Simulation summary

When an O atom (neighbours Zn at 1.95 Å (which has 3 O), Zn at 2.06 Å (4 O), In at 2.14 Å (6 O), In at 2.14 Å (5 O); 2.73 Å from the defect) at an O vacancy (charge +1; the missing O was bonded to 2 In, 1 Ga and 1 Zn; nearest metals Ga at 1.7 Å, Zn at 2.0 Å, In at 2.5 Å, In at 2.9 Å and Ga at 3.2 Å) in amorphous InGaZnO4 of low density (5.53 g/cm³) is calculated with LAK on r2SCAN geometries (remark: not checked against measurements; a learned potential made the glass; this form is never the stable one in HSE06), the isotropic ¹⁷O hyperfine coupling is -56.9 MHz, the principal ¹⁷O hyperfine value (smallest in size) is -47.8 MHz, the principal ¹⁷O hyperfine value (middle in size) is -48.0 MHz and the principal ¹⁷O hyperfine value (largest in size) is -74.9 MHz.